Computed values

r2SCAN predicts that TiAg3LiSeS3 in R3m (remark: doubtful: the cell and its end members may not have kept one structure) has an energy relative to the composition-weighted average of LiAg3TiSe4 and LiAg3TiS4 in their P-43m forms of -0.466 meV/atom.